## SiO2(101) (α-cristobalite, 4.9 single silanols/nm²), band of the O-H stretch of hydrogen-bonded OH bonded to Si (one mode per cell) at the reacting site after the step O-MoCl4* + H2O → O-MoCl3(OH)* + HCl (earlier: MoCl5 binds at O-H and loses Cl as HCl), computational cell 1.6 nm² in area
rev-vdW-DF2 results
remark: not checked against measurements; the product may have lower forms
infrared intensity (per cell, field normal to the surface): 150 km/mol

## 2×1-reconstructed (100) face of silicon with one hydrogen atom chemisorbed on every dimer atom, band of the Si-H stretch of SiH bonded to three Si (2 modes per cell) at the reacting site before the step Si-H* + HfCp(NMe2)3 → Si-Hf(C5H5)(NMe2)2* + HNMe2, computational cell 1.2 nm² in area
PBEsol results
remark: not checked against measurements
infrared intensity (per cell, field normal to the surface): 27 km/mol